Simulation summary

formula, space group, functional, result, measured
Ir4Pt, "I4/m, tetragonal", r²SCAN, ρλ along the worst axis 5.16 ×10⁻¹⁶ Ω m², -
Li2FeSiO4, "P21/c, monoclinic", HSE, largest absolute integrated magnetization in any Fe atomic sphere 3.33 μ_B, -
Ba3SrTa2O9, "P63/m, hexagonal", r2SCAN shifted to the HSE06 gap, "threshold energy for direct absorption of 1 per micrometer 5.84 eV; theoretical offset of the absorption onset above the band gap 0.12 eV; threshold energy for direct absorption of 10 per micrometer 6.43 eV; linear absorption coefficient (direct transitions, 589 nm) 0.00 per μm; ideal solar cell efficiency for a 0.5 μm thick absorber with direct absorption only 0.0 %", -
PbFeCr2F8, "P-1, triclinic", r2SCAN+U, m_e* (DOS) 0.56 m0; effective density of states in the conduction band at 300 K 1e+19 cm⁻³; gap to the next-higher conduction band in the same spin channel 1.86 eV; energy separation to the opposite-spin conduction band minimum 0.15 eV; m_h 21 m0; m_h* (DOS) 16 m0, -
Ni2IrPt, R-3m, r²SCAN, optical absorption per unit volume of a small spherical particle in water between 400 and 700 nm 11 μm²/μm³; optical absorption per unit volume of a small spherical particle in water between 700 and 1350 nm 2.3 μm²/μm³, -
MgZn6V12O24, "P1, triclinic", r2SCAN+U, formation enthalpy -2.26 eV/atom, -
SrBi2O(BO3)2, "P63/m, hexagonal", HSE, theoretical energy gap 3.92 eV, -
C16H19NO4, P21, r2SCAN+rVV10, electron effective mass m* 42.00 m0, -
Ti6Ir2N, C2/m, r²SCAN, formation enthalpy -0.92 eV/atom, -
TiTaInC, "P-3m1, trigonal", r²SCAN, average partial charge on titanium by Bader partitioning 1.48 e; average partial charge on tantalum by Bader partitioning 1.24 e; average partial charge on indium by Bader partitioning -0.63 e; average partial charge on carbon by Bader partitioning -2.08 e, -
Hf2PdAl, "P4/nmm, tetragonal", r²SCAN, reflectance dip wavelength 390 nm; reflectivity at the dip 40 %, -
NaIn2PaSe4, "P2/m, monoclinic", r2SCAN+rVV10 shifted to the HSE06 gap, RI (long-wavelength limit) 2.98; optical dielectric constant 8.89; n at 589 nm 3.56; long-wavelength birefringence 0.565; birefringence value (Δn) at λ = 589 nm 0.909; threshold energy for direct absorption of 1 per micrometer 1.55 eV, -
NiPdPtCu, "P4mm, tetragonal", r²SCAN, interband part of Im ε(ω) at a photon energy of 0.5 eV 92; interband part of Im ε(ω) at a photon energy of 0.75 eV 67; interband part of Im ε(ω) at a photon energy of 1 eV 44; interband part of Im ε(ω) at a photon energy of 1.25 eV 34; interband part of Im ε(ω) at a photon energy of 1.5 eV 29; interband part of Im ε(ω) at a photon energy of 2 eV 18, -
Pd2Au3Ga2, "C2/m, monoclinic", r²SCAN, N_4d(E_F) of Pd in states/(eV·Pd atom) 0.21; N_5d(E_F) of Au in states/(eV·Au atom) 0.096; N_4s(E_F) of Ga in states/(eV·Ga atom) 0.11; N_4p(E_F) of Ga in states/(eV·Ga atom) 0.29, -
In2UBr4F2, "C2/m, monoclinic", r2SCAN+rVV10, effective density of states for holes at T = 300 K 5.8e+20 cm⁻³; energy separation to the next valence band of the same spin 0.12 eV; absolute VBM↑–VBM↓ separation 0.77 eV, -
V2(PO4)3, "P-1, triclinic", r2SCAN+U, stiffness matrix element C24 7.7 GPa; stiffness matrix element C25 8.5 GPa; stiffness matrix element C26 -4.9 GPa; stiffness matrix element C34 -1.3 GPa; stiffness matrix element C35 6.9 GPa; stiffness matrix element C36 -3.5 GPa, -
PbMo6Se8, "R-3, rhombohedral", r²SCAN, optical absorption per unit volume of a small spherical particle in water between 400 and 700 nm 7.2 μm²/μm³; optical absorption per unit volume of a small spherical particle in water between 700 and 1350 nm 2.0 μm²/μm³, -
KTlCd2Cl6, C2/c, r2SCAN+rVV10, formation enthalpy -1.52 eV/atom, -
BaIn2Se4, Fddd, r2SCAN+rVV10, VB1–VB2 splitting 0.00 eV, -
CsTl2TiI6, P1, r2SCAN+U+rVV10, abs(m_spin) on Ti (SOC) 0.97 μ_B; net spin moment μ_S from a spin-orbit calculation 1.00 μB per formula unit, -
C6H11Cd2Cl5N2O3, "P-1, triclinic", r2SCAN+rVV10 shifted to the HSE06 gap, RI (long-wavelength limit) 1.71; optical dielectric constant 2.93; n at 589 nm 1.74; long-wavelength birefringence 0.088; birefringence value (Δn) at λ = 589 nm 0.095; constringence 41, -
YScPd2, P4/mmm, r²SCAN, average partial charge on yttrium by Bader partitioning 1.65 e; average partial charge on scandium by Bader partitioning 1.59 e; average partial charge on palladium by Bader partitioning -1.62 e, -
SrPt4Tl, "F-43m, cubic", r²SCAN, avg. Bader vol. (Sr) 15.8 Å3; avg. Bader vol. (Pt) 19.7 Å3; avg. Bader vol. (Tl) 20.9 Å3, -
AgIn2Te3At, "Cm, monoclinic", r2SCAN+rVV10, ΔE_hull 17 meV per atom; crystal density 6.04 g cm⁻³; spin-orbit-corrected formation energy per atom -0.337 eV/atom, -
ScZn4, "I4/mmm, tetragonal", r²SCAN, "unscreened Drude plasma energy 6.67 eV; minimum principal-axis bare plasma energy ħω_p,min 5.73 eV; lowest-energy plasmon 12.56 eV; localized surface plasmon resonance quality factor −ε_1/ε_2 at 633 nm 0.48; solar absorptance of an opaque sample 33 %; visible transmittance T_vis at a film thickness of 10 nm 35 %", -
BaZnSi, "C2/m, monoclinic", HSE, theoretical energy gap 0.00 eV, -
Ca2MnO3Cl, "P4/nmm, tetragonal", HSE, theoretical energy gap 2.89 eV, -
FeRh2Ir, "I4/mmm, tetragonal", r²SCAN, N_3d(E_F) of Fe in states/(eV·Fe atom) 0.46; N_4d(E_F) of Rh in states/(eV·Rh atom) 0.48; N_5d(E_F) of Ir in states/(eV·Ir atom) 0.53, -
MnPt6Sn, "P4/mmm, tetragonal", r²SCAN, interband part of Im ε(ω) at a photon energy of 3 eV 16; interband part of Im ε(ω) at a photon energy of 5 eV 6.5, -
SrAuSi, "P213, cubic", r²SCAN, interband part of Im ε(ω) at a photon energy of 0.5 eV 40; interband part of Im ε(ω) at a photon energy of 0.75 eV 52; interband part of Im ε(ω) at a photon energy of 1 eV 28; interband part of Im ε(ω) at a photon energy of 1.25 eV 17; interband part of Im ε(ω) at a photon energy of 1.5 eV 21; interband part of Im ε(ω) at a photon energy of 2 eV 13, -
Sc2Fe3Si, "P63/mmc, hexagonal", r²SCAN, cell volume per atom 14.5 Å^3/atom, -
GeS, "Amm2, orthorhombic", r2SCAN+rVV10, formation enthalpy -0.18 eV/atom, GeS (Pnma): formation enthalpy = -69 kJ/mol (298 K)